DFT results

triclinic C27H29NO6S [#1] / r2SCAN+rVV10 / pressure derivative of the band gap: 13.9 meV/GPa / calculated volumetric deformation potential of the energy gap: -0.17 eV / calculated volume deformation potential of the minimum direct band gap: -0.26 eV / inverse volume compressibility: 12.5 GPa
orthorhombic CuO3Y [#57] / r2SCAN / pressure derivative of the band gap: 13.7 meV/GPa / calculated volumetric deformation potential of the energy gap: -1.95 eV / calculated volume deformation potential of the minimum direct band gap: -0.81 eV / inverse volume compressibility: 142 GPa
monoclinic Ac2CN2S2 [#12] / r2SCAN / pressure derivative of the band gap: -15.8 meV/GPa / calculated volumetric deformation potential of the energy gap: 1.07 eV / calculated volume deformation potential of the minimum direct band gap: 0.13 eV / inverse volume compressibility: 67.6 GPa
tetragonal BaNa2SnTe4 [#121] / r2SCAN+rVV10 / pressure derivative of the band gap: -57.5 meV/GPa / calculated volumetric deformation potential of the energy gap: 1.48 eV / calculated volume deformation potential of the minimum direct band gap: 1.48 eV / inverse volume compressibility: 25.8 GPa
monoclinic GeHfO5Sr [#15] / r2SCAN / pressure derivative of the band gap: 31.8 meV/GPa / calculated volumetric deformation potential of the energy gap: -3.39 eV / calculated volume deformation potential of the minimum direct band gap: -3.39 eV / inverse volume compressibility: 106 GPa
monoclinic BeTe2Zn [#8] / r2SCAN+rVV10 / pressure derivative of the band gap: -36.8 meV/GPa / calculated volumetric deformation potential of the energy gap: 2.07 eV / inverse volume compressibility: 56.4 GPa
monoclinic C6H10Cu2N20 [#14] / r2SCAN+rVV10 / pressure derivative of the band gap: -108 meV/GPa / calculated volumetric deformation potential of the energy gap: 1.85 eV / calculated volume deformation potential of the minimum direct band gap: 1.61 eV / relative change in magnetic moment per unit volumetric strain, (dM/M)/(dV/V): -0.02 / inverse volume compressibility: 17.1 GPa
rhombohedral CaCl18Cs2Ta6 [#148] / r2SCAN / pressure derivative of the band gap: -17.1 meV/GPa / calculated volumetric deformation potential of the energy gap: 0.39 eV / calculated volume deformation potential of the minimum direct band gap: 0.69 eV / inverse volume compressibility: 22.5 GPa